At the r2SCAN+U level, PbCuF6 [P-1, No. 2] shows a mean atomic volume of 13.7 Å³/atom.

At the r²SCAN level, CsK2Ag3As2 [R-3m] shows an E_f of -0.47 eV/atom.

At the PBEsol+DMFT at 600 K with U = 6.6 eV, J = 0.84 eV and a fixed double counting level, MnCoCuGe2 [Pmma, No. 51] (u: 6.6, j: 0.84, double counting: fixed, bands: pbesol, kelvin: 600) shows a DMFT magnetic-ion character of the band-edge states (lesser of the two edge values, 0 if there is no gap or a broad band defines it) of 0.00 %.

At the r²SCAN level, Ti3Zn2N(210) surface [P4_132, No. 213] shows a work function of 3.69 eV.

At the diffusion Monte Carlo on cohesion (with LDA's fixed nodes, against r2SCAN) level, Ba(OH)Br [Pnma] shows a DMC correction to the cohesive energy of 0.00 eV/atom.

At the r2SCAN+rVV10 level, (NH4)2(HSO4)(H2PO4) [P2_1, No. 4] shows a bulk modulus B of 26 GPa.

According to r²SCAN, Lu2FeAl3(02-21) surface [R-3m, No. 166] has a work function of 3.69 eV.

At the r²SCAN level, ZrMoN2(112) surface [Pnma, No. 62] shows a work function of 4.06 eV.